Q: What does r2SCAN+D3(BJ) give for orthorhombic arsenious oxide [Pnma, no. 62]?
A: The computed E_g (direct) is 3.152 eV.
Experiment gives As2O3 (monoclinic, P21/c) a band gap of 4.0 eV.

Task: estimate the TM result for tetragonal MgCu₂B₂ [I4/mmm, no. 139].
Answer: DOS within ~0.2 eV of E_F 0.343 states/eV per atom

Q: What does DFT (PBEsol) give for orthorhombic VCrPt₄ [Pmmm, no. 47] (-1.5% uniaxial strain parallel to [010])?
A: The atomic volume is 13.9 Å³ per atom.

Task: estimate the DFT (PBEsol) result for LiBiSSe [R3m].
Answer: frequency of the lowest Γ-point optical mode (negative values denote imaginary frequencies) 80.26 cm^-1

Task: estimate the DFT (PBEsol) result for tetragonal LiIn₂AsS₂ [I4̄m2, no. 119].
Answer: Debye temperature from elastic wave velocities 245.6 K

Q: What does DFT (PBEsol) give for rhombohedral Ba₄OSe₃ [R3̄m, no. 166]?
A: The heat of formation is -2.11 eV atom⁻¹.

Task: estimate the PET-OMat-S (machine-learned potential) result for trigonal K₂LiIrBr₆ [P3̄m1, no. 164].
Answer: c44 10.99 GPa, Poisson's ratio (Voigt–Reuss–Hill average) 0.196, polycrystalline P-wave velocity 2.421 km s⁻¹, speed of sound (shear waves, polycrystal) 1.488 km s⁻¹ and Debye temperature from elastic wave velocities 153.9 K

Task: estimate the PET-MAD-S 1.6 (machine-learned potential) result for tetragonal ZrNbRu [I4mm, no. 107].
Answer: atomic volume 17.9 Å³ per atom